Simulation summary

According to r2SCAN, Ga3Ca4Ge (Pmm2, orthorhombic) has a 450 nm reflectance of 40 %, a 550 nm reflectance of 50 %, a 633 nm reflectance of 46 % and a 650 nm reflectance of 44 %.
According to r2SCAN, Ni5Th3 (P-62m, hexagonal) has a 450 nm reflectance of 54 %, a 550 nm reflectance of 56 %, a 633 nm reflectance of 53 % and a 650 nm reflectance of 53 %.
According to r2SCAN, BaAg2AuZn (Imm2) has a 450 nm reflectance of 65 %, a 550 nm reflectance of 61 %, a 633 nm reflectance of 66 % and a 650 nm reflectance of 67 %.
According to r2SCAN, AlGaAg2Sr (Imm2, orthorhombic) has a 450 nm reflectance of 65 %, a 550 nm reflectance of 62 %, a 633 nm reflectance of 64 % and a 650 nm reflectance of 64 %.
At the r2SCAN level, CuMn2GeS4 (I-42m) shows a 450 nm reflectance of 27 %, a 550 nm reflectance of 23 %, a 633 nm reflectance of 28 % and a 650 nm reflectance of 29 %.
According to r2SCAN, ZrNiSe2 (P2/m, monoclinic) has a 450 nm reflectance of 44 %, a 550 nm reflectance of 41 %, a 633 nm reflectance of 43 % and a 650 nm reflectance of 43 %.
According to r2SCAN, Zn6NiSr2 (P-3m1, trigonal) has a 450 nm reflectance of 67 %, a 550 nm reflectance of 67 %, a 633 nm reflectance of 71 % and a 650 nm reflectance of 71 %.
According to r2SCAN, ordered Hf1.5Zr0.5CSb (P3m1, trigonal) has a 450 nm reflectance of 44 %, a 550 nm reflectance of 53 %, a 633 nm reflectance of 59 % and a 650 nm reflectance of 58 %.
At the r2SCAN level, AuPtSb (C2/m, monoclinic) shows a 450 nm reflectance of 56 %, a 550 nm reflectance of 65 %, a 633 nm reflectance of 68 % and a 650 nm reflectance of 69 %.
At the r2SCAN level, Pt2YSi2 (I4/mmm, tetragonal) shows a 450 nm reflectance of 42 %, a 550 nm reflectance of 50 %, a 633 nm reflectance of 51 % and a 650 nm reflectance of 54 %.
At the r2SCAN level, Pd2Fe (I4/mmm, tetragonal) shows a 450 nm reflectance of 61 %, a 550 nm reflectance of 61 %, a 633 nm reflectance of 58 % and a 650 nm reflectance of 58 %.
At the r2SCAN level, Ni2MnSi (Fm-3m) shows a 450 nm reflectance of 38 %, a 550 nm reflectance of 43 %, a 633 nm reflectance of 33 % and a 650 nm reflectance of 33 %.
According to r2SCAN, Mg17Y2 (R-3m, rhombohedral) has a 450 nm reflectance of 79 %, a 550 nm reflectance of 77 %, a 633 nm reflectance of 77 % and a 650 nm reflectance of 76 %.
At the r2SCAN+rVV10 level, La6SiSb2Se3 (C2/m, monoclinic) shows a 450 nm reflectance of 33 %, a 550 nm reflectance of 31 %, a 633 nm reflectance of 29 % and a 650 nm reflectance of 29 %.
At the r2SCAN level, Ta2TiSi (Cmcm, orthorhombic) shows a 450 nm reflectance of 51 %, a 550 nm reflectance of 54 %, a 633 nm reflectance of 54 % and a 650 nm reflectance of 54 %.
At the r2SCAN level, Au2ZnSn (P21/m) shows a 450 nm reflectance of 75 %, a 550 nm reflectance of 79 %, a 633 nm reflectance of 82 % and a 650 nm reflectance of 82 %.